DFT results

## La6RhCo2 [No. 162]
r2SCAN+rVV10 results
volume per atom: 31.6 Å^3/atom

## Co2GaGe2 [No. 164]
DFT-LDA results
volume per atom: 13.0 Å^3/atom

## W3B [Cmcm]
GGA-PBEsol results
volume per atom: 13.1 Å^3/atom

## Cd3Hg2Se3S2 [Cm]
GGA-PBEsol results
volume per atom: 27.1 Å^3/atom

## ordered In0.2Al0.8P0.4As0.6 [No. 44]
r2SCAN meta-GGA results
volume per atom: 22.9 Å^3/atom

## TiCoRhAl [No. 119]
HSE06 hybrid DFT results
volume per atom: 13.4 Å^3/atom

## Nb2VNi [No. 40]
SOGGA results
volume per atom: 14.6 Å^3/atom

## AuPO4 (gold(III) phosphate) [No. 15]
r2SCAN meta-GGA results
volume per atom: 14.1 Å^3/atom

## MnCr2TaO8 [No. 65]
PET-OMat-S (machine-learned potential) results
remark: not the ground state
volume per atom: 10.7 Å^3/atom

## TaTi2Si3 [No. 10]
GGA-PBEsol results
volume per atom: 14.6 Å^3/atom

## Sc3Hf3MnTe2 [No. 189]
GGA-PBEsol results
volume per atom: 20.5 Å^3/atom

## L12 Pd3Fe
EAM (force field) results
volume per atom: 14.0 Å^3/atom